Simulation summary

Compound & Symmetry & Case & Functional & Remark & Result \\
\hline
plutonium(II) hydride & #225 & neutral Pu vacancy, 24-atom supercell & HSE06 & not the ground state & density of states within about 0.4 eV of the Fermi level 0.109 states/eV per atom; spin polarisation near the Fermi level -0.29 %; net spin moment of the cell 38.93 μB; largest spin moment on one atom 4.489 μB \\
Ba2Au3Ga4Ge & #21 & Cd substituting for Ga (site 2 of 3), 1 out of 12 & r2SCAN & - & density of states within about 0.4 eV of the Fermi level 0.467 states/eV per atom \\
InAlO3 & - & slab model of the (100) surface, approximately 10 Å thick, indexed in the ordered unit cell, with Se on the outermost O sites & HSE06 & - & electron affinity 4.30 eV \\
CaAuGa & #44 & (100) slab, 6.7 Å thick & r2SCAN & - & surface energy 1.06 J/m2 \\